Simulation summary

Task: estimate the r2SCAN+rVV10 result for the neutral point defect Va$_\text{Se}$ (site 1 of 3) in Mo$_{2}$Se$_{3}$Te (#156) (24-atom cell, chemical potentials of the pure elements).
Answer: defect formation energy 3.4 eV

Q: What does PBEsol give for the neutral point defect Va$_\text{Ir}$ in Ir-Rh-Ni-Al compound IrRhNiAl$_{3}$ (#156) (36-atom cell, chemical potentials of the pure elements)?
A: The defect formation energy is 1.5 eV.